DFT results

- NiPtF₆ (R3̄), +1.5% biaxial strain in the (10-10) plane, other dimensions held: SevenNet-0 (machine-learned potential) strain energy E_s 1.926 meV atom⁻¹, average in-plane stress (σ_xx + σ_yy)/2 (tensile > 0) 1.545 GPa
- ZrTiPd (P4/nmm), -0.8% biaxial strain in the (001) plane: MACE-MPA-0 (machine-learned potential) strain energy E_s 0.666 meV atom⁻¹, average in-plane stress (σ_xx + σ_yy)/2 (tensile > 0) -0.741 GPa
- Sr₂OIBr (Ima2), -1.5% biaxial strain in the (100) plane: DFT (PBEsol) strain energy E_s 2.376 meV atom⁻¹, average in-plane stress (σ_xx + σ_yy)/2 (tensile > 0) -0.925 GPa
- PtAg₃ (Pm3̄m), +1% uniaxial strain along [001]: MACE-MPA-0 (machine-learned potential) strain energy E_s 0.348 meV atom⁻¹, σ_uniaxial (tensile > 0) 0.661 GPa
- I (P2/c), -2% biaxial strain in the (001) plane: DFT-LDA strain energy E_s 1.293 meV atom⁻¹, average in-plane stress (σ_xx + σ_yy)/2 (tensile > 0) -0.268 GPa
- GaTaO₄ (Cmmm), +1% uniaxial strain along [010]: r2SCAN meta-GGA strain energy E_s 0.760 meV atom⁻¹, σ_uniaxial (tensile > 0) 2.374 GPa
- InGa₇Se₆S₂ (P3m1), +2% uniaxial strain along [11-20], other dimensions held: MACE-MPA-0+D3(BJ) (machine-learned potential) strain energy E_s 2.411 meV atom⁻¹, σ_uniaxial (tensile > 0) 1.535 GPa
- TiSnO₄ (I4̄m2), +3% biaxial strain in the (001) plane: PET-OMAD-S+D3(BJ) (machine-learned potential) strain energy E_s 15.72 meV atom⁻¹, average in-plane stress (σ_xx + σ_yy)/2 (tensile > 0) 6.686 GPa
- InTaO₄ (C2/m), +1.5% uniaxial strain along [010], other dimensions held: DFT (PBEsol) strain energy E_s 2.934 meV atom⁻¹, σ_uniaxial (tensile > 0) 4.325 GPa
- ordered Si₀.₅Sn₀.₅ (P6̄m2), +2% biaxial strain in the (0001) plane, other dimensions held: WC strain energy E_s 9.692 meV atom⁻¹, average in-plane stress (σ_xx + σ_yy)/2 (tensile > 0) 2.762 GPa
- CaFe₂Si₂ (I4/mmm), +1% uniaxial strain along [100]: PET-OMat-S (machine-learned potential) strain energy E_s 0.673 meV atom⁻¹, σ_uniaxial (tensile > 0) 1.448 GPa
- InGa3Te2Se2 (R3m), +1% biaxial strain in the (0001) plane: PET-OMat-S+D3(BJ) (machine-learned potential) strain energy E_s 1.364 meV atom⁻¹, average in-plane stress (σ_xx + σ_yy)/2 (tensile > 0) 0.775 GPa